Calculated properties

We ran r2SCAN + Boltzmann transport with a constant mean free path on the lutetium platinum silicide LuPt<sub>2</sub>Si (Pnma, #62) (crystal structure from r²SCAN, lattice constants ordered c < b < a) (remark: this method missed its lab check) and found that its weak-field ordinary Hall coefficient at 295 K with the magnetic field along the a axis is -2.63 ×10⁻¹⁰ m³/C, its weak-field ordinary Hall coefficient at 295 K with the magnetic field along the b axis is -6.27 ×10⁻¹⁰ m³/C, its ordinary weak-field Hall coefficient at 295 K with the field along the c axis (negative for electron-like carriers) is -2.01 ×10⁻¹⁰ m³/C and its direction-averaged ordinary low-field Hall coefficient R<sub>H</sub> at 295 K (negative for electrons) is -3.64 ×10⁻¹⁰ m³/C.
When the reaction O-H* + HfCp2Cl2 → O-Hf(C5H5)Cl2* + CpH (HfCp2Cl2 = dichlorobis(cyclopentadienyl)hafnium) at a full inhibitor layer of aniline (bound by aniline + OH* → C6H6N* + H2O; 4.2 per nm²), less one molecule per cell, on a-HfO<sub>2</sub> with an OH site density of 6.7 sites/nm² (surface cell area 1.19 nm², p = 10 Pa) is calculated with transition-state theory on optB88-vdW//r2SCAN+rVV10 (remark: not checked against measurements; from a constrained structure, not a true saddle; one patch of a glass that a learned potential made; other bonds change too; with estimated vibrations), the common logarithm of the net per-site reaction rate in s⁻¹ at 150 °C, competition from other reactions ignored is -18.3, the common logarithm of the net per-site reaction rate in s⁻¹ at 250 °C, competition from other reactions ignored is -15.2 and the common logarithm of the net per-site reaction rate in s⁻¹ at 350 °C, competition from other reactions ignored is -13.1.
When an isolated pair of neutral V and Sb atoms (lowest electronic state found, relative to the separate atoms) is calculated with scalar-relativistic CCSD(T) (remark: not checked against measurements), the two-body interaction energy at 2.2 Å separation is -1.188 eV.
When a P dopant on an Al site in α-alumina (charge 0, atom: O with 1 P at 1.73 Å and 3 Al at 1.88 to 2.18 Å, 1.7 Å from the defect) is calculated with PBEsol ΔSCF on r2SCAN geometries (remark: such values missed their lab check), the change in oxygen 1s binding energy from its perfect-crystal value is 0.57 eV.
When bis(cyclopentadienyl)ruthenium adsorbed on a full inhibitor layer of bis(dimethylamino)dimethylsilane (bound by SiMe2(NMe2)2 → SiC6H17N2* + ½ H2; 1.9 per nm²), less one molecule per cell, on clean Ru(0001) (surface cell area 1.57 nm², p = 10 Pa) is calculated with transition-state theory on optB88-vdW//r2SCAN+rVV10 (remark: not checked against measurements; it binds more strongly between the inhibitors; rates may be too high at low temperature; with estimated vibrations), the log10 θ<sub>mol</sub>,eq (fractional, non-reactive) at 250 °C is -2.0.
When the gas-phase reaction TeH(OEt) → TeH(OH) + C2H4 is calculated with transition-state theory on r2SCAN-D4//PBE0-D3(BJ) (remark: not checked against measurements), the log10 of the high-pressure-limit rate constant in s⁻¹ at 200 °C is -10.3, the log10 of the high-pressure-limit rate constant in s⁻¹ at 300 °C is -6.1 and the log10 of the high-pressure-limit rate constant in s⁻¹ at 400 °C is -3.1.
We ran RPBE on C diffusion along the Σ9 (114)[1-10] symmetric tilt grain boundary in bcc W (remark: the same calculation in r2SCAN missed its lab check) and found that its Q along [1-10] (formation + migration) is 1.63 eV, its Q along [22-1] (formation + migration) is 3.62 eV, its change in diffusion activation energy from bulk to boundary (direction of lowest activation energy) is 0.15 eV and its minimum Q<sub>gb</sub> plus segregation energy, relative to lattice diffusion is -2.74 eV.
We ran DD-r2SCAN on the complex formed by substitutional B and substitutional Al in diamond (carbon) (ground-state configuration in each charge state) and found that its lowest eigenvalue of the elastic dipole tensor in charge state -1, with the Fermi level at the VBM (positive for lattice expansion) is 25.5 eV, its intermediate principal component of the defect elastic dipole in charge state -1, Fermi energy at the valence-band maximum, positive for a defect that expands the host is 37.8 eV and its maximum eigenvalue of the elastic dipole tensor P<sub>ij</sub> for q = -1 and E<sub>F</sub> = E<sub>VBM</sub> (positive = expansive) is 37.8 eV.
We ran r²SCAN on an O atom (bonded to 2 Ga and 1 Zn; 3.52 Å from the defect) at an O vacancy (charge +2; the missing O was bonded to 1 In, 1 Ga and 1 Zn; nearest metals Zn at 1.9 Å, In at 2.2 Å, Ga at 2.5 Å, Ga at 3.2 Å and Ga at 3.3 Å) in amorphous InGaZnO<sub>4</sub> with a low mass density of 4.75 g cm⁻³ (remark: such values missed their lab check; a learned potential made the glass) and found that its oxygen-17 quadrupolar coupling C_Q is -5.04 MHz and its EFG asymmetry parameter η is 0.49.
When a free-standing ZrO<sub>2</sub> slab (parent phase: polar orthorhombic Pca21, orientation: (001), cation layers: 4) (polar axis: c, cell area: 27 Å², H<sub>2</sub>O uptake: 2 per face per cell, face labels: as-cut polarization) is calculated with PBEsol on r2SCAN+rVV10 geometries (remark: the same calculation in r2SCAN+rVV10 missed its lab check; the film left that phase as it relaxed, and what it became depends on the search; rough, as the bare film leaves this phase), the energy of adsorption on the initially bare film, per H<sub>2</sub>O (negative when energetically favoured) is -1.366 eV.
We ran r2SCAN with a full core hole on an O atom (of a hydroxyl; neighbours In at 2.13 Å (which has 5 O), In at 2.16 Å (6 O); H at 0.973 Å; 0.97 Å from the defect) at interstitial H (charge +1; as a hydroxyl; nearest metals In at 2.6 Å, In at 2.7 Å, Ga at 2.9 Å, In at 3.0 Å and Ga at 3.1 Å) in amorphous In-Ga-Zn oxide (In:Ga:Zn = 3:1:2) (1 eV broadening, energy scale calibrated to ZnO's measured peak) (remark: not checked against measurements; a learned potential made the glass) and found that its X-ray absorption cross-section σ at O K-edge peak 1 of 2 is 1.50 Mb and its O K-edge absorption cross section at the 2nd of 2 peaks is 0.35 Mb.
We ran r2SCAN+rVV10 on a free-standing Hf<sub>0.5</sub>Zr<sub>0.5</sub>O<sub>2</sub> slab (parent phase: polar orthorhombic Pca21, orientation: (010), cation layers: 5) (P ∥ c, alternating Hf/Zr planes, unpassivated) (remark: not checked against measurements) and found that its polar displacement in the middle of the film as a fraction of the bulk value, along the bulk displacement direction is 105 %, its abs. IP polar displacement, cations vs. anions, film center is 0.303 angstrom and its size of the out-of-plane polar shift between the cation and anion sublattices in the middle of the film is 0.001 angstrom.